Within r2SCAN+rVV10, a 4-atom tin cluster supported on bare β-Si3N4(0001) (lowest-energy 3D or upright configuration) (remark: the surface is metastable, as it has a lower form) is found to have a minimum Sn-Sn interatomic distance in the cluster of 2.92 Å, a closest contact with a surface N atom of 2.14 Å, a net Bader charge of the cluster of 1.86 e, a m_s of the cluster (Hirshfeld, net) of 0.0 μ_B and a cluster/support interaction energy with the isolated cluster kept at its adsorbed geometry (positive for attraction) of 8.98 eV.
Within r2SCAN+rVV10, a 3-atom Sn cluster on Ru(0001), with a full layer of H in fcc hollows (lowest heaped or upright form) is found to have a minimum Sn-Sn interatomic distance in the cluster of 2.87 Å, a closest contact with a surface H atom of 2.21 Å, a net Bader charge of the cluster of 0.96 e, a m_s of the cluster (Hirshfeld, net) of 0.8 μ_B and a cluster/support interaction energy with the isolated cluster kept at its adsorbed geometry (positive for attraction) of 3.80 eV.